Calculated properties

HSE06 predicts that B2 magnesia has a computed energy band gap of 4.2 eV. As measured, MgO (Fm-3m) has a band gap of 7.8 eV (direct).

r2SCAN+rVV10 gives Na2CuAs in Cmcm a B0 of 36 GPa.